Simulation summary

* Hg5SSeTe3 (Cm, #8): PBEsol formation energy -0.16 eV/atom